Simulation summary

Formula & Space group & System & Functional & Remark & Result \\
\hline
NiAl (nickel monoaluminide) & #221 & [1-11]-oriented step edge on the (110) face, one atomic layer in height, derived from (6 5 -1) without reconstruction, steps separated by terraces of width 12.9 Å & RPBE on rescaled PBEsol geometries & the same calculation in r2SCAN+rVV10 missed its lab check & step energy per repeat unit along the edge 578 meV; step formation energy β per unit length 114.4 meV/Å \\
cluster of 4 Cu atoms on the bare TiN(100) surface & - & most stable structure located, not reacted with the substrate & RPBE & the same calculation in r2SCAN+rVV10 missed its lab check & cluster binding energy per atom vs. separated adatoms on the surface (positive = bound) 0.65 eV; E_(N−1) + E_1 − E_N (adsorbed clusters and isolated adatom) 1.06 eV; energy per atom relative to the bulk metal 1.09 eV; cohesive energy per atom of the adsorbed cluster, including its bonding to the surface, vs. free atoms (positive = bound) 1.95 eV; dissociation energy into adsorbed 2-atom and 2-atom clusters 1.12 eV \\
monoclinic HfO2(-111) hydroxylated to 2.3 bridged and 2.3 terminal OH groups/nm² & - & surface O atom (bonded to 3 Hf, and to Si of the adsorbate; 1.2 Å below the adsorbate-free surface's top heavy atom) beside intact adsorbed SiF4, surface coverage 0.76 nm⁻² & PBEsol ΔSCF on r2SCAN+rVV10 geometries & its lab check passed, but had no case like this & O 1s core ionization energy (relative to the vacuum level of the surface with no adsorbate, calibrated using one experimental peak) 535.89 eV; O 1s core-level shift with respect to the substrate line 0.54 eV \\
β-gallia & - & H_i-N_O associate, charge +1, spin 1/2, on the O site with 3 Ga at a mean 1.87 Å, about C1 symmetry, nucleus: O with 3 Ga at 1.84 to 1.96 Å, 2.68 Å from the atom with the most spin & PBEsol on HSE06 geometries & this charge is never the stable one & isotropic ¹⁷O hyperfine constant A_iso -18.3 MHz; A_dip(¹⁷O) (A∥ = A_iso + 2A_dip) -13.6 MHz; oxygen-17 quadrupole coupling constant (QCC) 5.04 MHz; integrated spin magnetization in the atom's Voronoi volume 0.083 electrons \\